Crystal	Space group	Case	Functional	Result
Cu₂ZnGeTe₄	I4̄, No. 82	Li dopant on a Zn site, 1/5 substitution	PET-OMAD-S (machine-learned potential)	substitution energy -0.61 eV
ordered GeS₀.₂₅Se₀.₂₅Te₀.₅	P2₁/m, No. 11	sheet, 2-layer stack	rev-vdW-DF2	mean distance to the nearest neighbour 2.636 Å; height between the outermost atoms 20.40 Å; mean spacing of the layers 11.71 Å